Computed values

cubic diindium trioxide, Ag_In defect, charge +1, spin 1/2, on the In site with 6 O at a mean 2.18 Å, about Ci symmetry, nucleus: In with 6 O at 2.13 to 2.28 Å, 3.37 Å from the atom with the most spin, mean of 2 alike / hybrid DFT (HSE06) (remark: the isotropic part lacks core polarization) / smallest-magnitude principal value of the ¹¹⁵In hyperfine tensor: -58.5 MHz / intermediate-magnitude principal value of the ¹¹⁵In hyperfine tensor: -59.1 MHz / ¹¹⁵In hyperfine A-tensor eigenvalue with the largest absolute value: -61.1 MHz